Simulation summary

Pb2CdSSe2 in Imm2, (010) surface, 8.9 Å film
functional: HSE12s
calculated Eg^dir: 1.370 eV

ZrIr2Si in Cmcm
functional: PET-MAD-S 1.6 (machine-learned potential)
formation energy from the elements: -1.01 eV per atom

GaAl4N5 in Imm2
functional: DFT-HSE06
calculated electronic band gap: 4.39 eV

YScAgZn in F-43m, (110)-oriented surface, film thickness 9.8 Å
functional: DFT-PBEsol
surface energy: 1.19 J/m²

K3Ta2PbO9 in P-3m1, Rb substituting for K (site 1 of 2), 1 in 6
functional: HSE12
density of states within about 0.4 eV of the Fermi energy: 0.363 states/eV per atom

MgAuBiTe3 in P21/m, (110) surface, 7.8 Å film
functional: optB86b-vdW
remark: doubtful: it includes the strain energy of another functional's geometry
surface energy: 0.30 J/m²

alpha-vanadium(V) oxide in Pmmn, (100)-oriented surface, film thickness 7.1 Å
functional: DFT-r2SCAN
electron affinity χ: 5.67 eV
observed: V2O5 (Pmmn): electron affinity 6.46 eV

WPt6Au in P4/mmm, gallium dopant on a gold site, 1/4 substitution
functional: r2SCAN+SOC
remark: doubtful: it includes the strain energy of another functional's geometry
ΔE_sub: -1.49 eV

RuRh7Pt4 in P-3m1, aluminum dopant on a platinum site (site 1 of 2), 6.25% Al-doped
functional: DFT-HSE06
density of states within about 0.4 eV of the Fermi energy: 0.941 states/eV per atom

Ca6HfS8 in Fm-3m, neutral sulfur monovacancy (6-fold site), 30-atom supercell, referenced to the pure elements
functional: PET-OMat-S (machine-learned potential)
E_form: 4.70 eV

U2Co2In in P4/mbm
functional: r2SCAN+rVV10
density of states within about 0.4 eV of the Fermi energy: 1.846 states/eV per atom

LaPdSn in Pnma, (001)-oriented surface, film thickness 4.0 Å
functional: DFT-HSE06
calculated electronic band gap: 0.00 eV